{"formula": "Zr3NbAl2C2", "sg": "P-3m1", "case": "P-3m1 order with 0% unlike pairs", "xc": "MS0", "D(E) averaged from about 0.4 eV below to about 0.4 eV above EF [states/eV per atom]": 0.361}